First-principles data

PBEsol on HSE06 geometries predicts that a P-for-Al substitution in alpha-Al₂O₃ (charge +1, spin 1/2, about C3 symmetry, nucleus: Al with 6 O at 1.84 to 1.96 Å, 3.17 Å from the atom with the most spin, mean of 3 alike) (remark: this charge is never the stable one; the isotropic part lacks core polarization) has an isotropic hyperfine parameter a for ²⁷Al of 5.46 MHz and a ²⁷Al dipolar hyperfine coupling b (A∥ = a_iso + 2b) of 0.62 MHz. HSE06 gives a Ge-for-Al substitution in wurtzite AlN (charge 0, spin 1/2, about Cs symmetry, nucleus: Al with 4 N at 1.89 to 1.90 Å, 5.22 Å from the atom with the most spin, mean of 2 alike) (remark: this charge is never the stable one; the isotropic part lacks core polarization) an isotropic hyperfine parameter a for ²⁷Al of 10.7 MHz and a ²⁷Al dipolar hyperfine coupling b (A∥ = a_iso + 2b) of 0.40 MHz.